the reaction cyclo[CCH2CH2CHCHCHCH2CH]* → cyclo[CCH2CH2CCHCH2CHCH]* + H* on Ir(100) / RPBE//rev-vdW-DF2 (remark: not checked against measurements) / reaction energy (each species adsorbed separately) -0.08 eV
the reaction Rh(hfac)* + H* → Rh* + Hhfac* on Rh(100), Hhfac: hexafluoroacetylacetone (enol), hfac: hexafluoroacetylacetonate / rev-vdW-DF2 (remark: this method puts whole depositions too far uphill; a bond is so stretched that an adsorbate may be little more than its pieces) / reaction energy (each species adsorbed separately) -0.07 eV
the reaction AlH2(MeCp)* → AlH2* + (MeCp)* on Al-terminated D023-ZrAl3(110) / rev-vdW-DF2 (remark: this method puts whole depositions too far uphill) / reaction energy (each species adsorbed separately) 0.44 eV
the reaction HCHO* → HCO* + H* on Al/Ru-terminated RuAl(110) / optB88-vdW//rev-vdW-DF2 (remark: not checked against measurements) / reaction energy (each species adsorbed separately) -0.54 eV